Task: estimate the r2SCAN+rVV10 result for P42/nmc-phase ZrO₂ whose cation sites are 3.12% Sr and whose O sites are 1.56% vacant, the vacancies compensating the dopant (film constrained in plane to the (111) net of the polar phase, biaxially strained by +2%, own lowest-energy orientation, alloy modeled by one Zr₃₁SrO₆₃ SQS) (remark: the tetragonal cell is distorted, and is tetragonal only on average).
Answer: mean Sr charge state from Bader partitioning, positive for electron loss 1.60 e, mean Zr charge state from Bader partitioning, positive for electron loss 2.69 e and mean O charge state from Bader partitioning, positive for electron loss -1.35 e

Q: What does r2SCAN+rVV10 give for HfO₂:Sr (Pca2₁, 3.12% cation-site substitution, 1.56% of O sites vacant for charge balance) (film constrained in plane to the (111) net of the polar phase, biaxially strained by +2%, own lowest-energy orientation, alloy modeled by one Hf₃₁SrO₆₃ SQS)?
A: The mean Sr charge state from Bader partitioning, positive for electron loss is 1.59 e, the mean Hf charge state from Bader partitioning, positive for electron loss is 2.73 e and the mean O charge state from Bader partitioning, positive for electron loss is -1.37 e.